First-principles data

Task: estimate the RPBE//rev-vdW-DF2 result for the surface reaction CH<sub>3</sub>CH(CH<sub>3</sub>)OH_ads → CH<sub>3</sub>C(CH<sub>3</sub>)OH_ads + H_ads on Ru(0001) with 9.8 × 10¹⁴ cm⁻² of preadsorbed O (1.02 nm² surface supercell) (remark: the barrier may be too high, as the path starts above the reactants' lowest state; the barrier may be too low, as DFT didn't follow the whole path).
Answer: activation barrier from the adsorbed reactant 1.85 eV and energy of the transition state relative to the gas-phase reactant 1.61 eV

Task: estimate the optB88-vdW//rev-vdW-DF2 result for the decomposition of surface-bound CO<sub>2</sub> to surface-bound CO and O on Rh(211) already carrying 7.5 O adatoms per nm² (1.07 nm² surface supercell) (remark: the same calculation in rev-vdW-DF2 missed its lab check on clean surfaces' barriers; the barrier may be too high, as the path starts above the reactants' lowest state; the layer rearranges into a higher form than its reference, and a lower one may exist).
Answer: activation barrier from the adsorbed reactant 1.22 eV, reverse activation barrier from the separately adsorbed products 0.67 eV and energy of the transition state relative to the gas-phase reactant 0.90 eV